DFT results

| Compound | Case | Method | Remark | Core-level C 1s binding-energy shift (relative to C bonded to N and 3 C in gaseous SiH2(NHtBu)2) [eV] | Initial-state part of the C 1s shift (relative to C bonded to N and 3 C in gaseous SiH2(NHtBu)2) [eV] | Final-state (screening) part of the C 1s shift (relative to C bonded to N and 3 C in gaseous SiH2(NHtBu)2) [eV] |
|---|---|---|---|---|---|---|
| clean monoclinic HfO<sub>2</sub>(-111) surface | C atom (in C4H12NSi; bonded to N and 3 C) of reacted SiH2(NHtBu)2 (split into C4H12NSi (on Hf and O) and C4H10N (on Hf)), at a coverage of 0.76/nm² | r²SCAN ΔSCF on r²SCAN+rVV10 geometries | not checked against measurements; other products may be lower | 0.53 | 1.53 | -1.00 |